ordered Hg0.75Cd0.25O (P-43m)
functional: HSEsol
total magnetic moment per atom: 0.00 Bohr magnetons per atom

Ge2SeS (P21/m)
functional: optB86b-vdW
ρ_calc: 4.83 g/cm^3
ΔE vs. competing phases: 9 meV atom⁻¹